DFT results

r2SCAN with spin-orbit coupling predicts that cubic NbTl₃S₄ [I4̄3m, cubic] has a r2SCAN spin splitting at the conduction band minimum of 0.000 meV, a CBM Rashba splitting parameter calculated with r²SCAN of 0.00 eV Å and a ΔE_valley (VBM, r2SCAN) of 0.000 meV.